* hydroxylated α-cristobalite SiO2(101) (single silanols, 4.9 OH/nm²), surface O atom (bonded to Si, and to Hf of the adsorbate; 0.3 Å below the adsorbate-free surface's top heavy atom) beside the adsorbed product of the step O-Hf(NEtMe)3* + H2 → O-HfH(NEtMe)2* + HNEtMe (earlier: Hf(NEtMe)4 binds at O-H and loses NEtMe as HNEtMe), coverage = 0.61/nm2: r2SCAN ΔSCF on r2SCAN+rVV10 geometries (remark: its lab check passed, but had no case like this; the product may have lower forms) core-level O 1s binding energy (from the vacuum level of the adsorbate-free surface, calibrated to one measured line) 536.50 eV, core-level O 1s binding-energy shift (relative to the substrate's own line) -1.47 eV, initial-state part of the O 1s shift (relative to the substrate's own line) -0.81 eV, final-state (screening) part of the O 1s shift (relative to the substrate's own line) -0.66 eV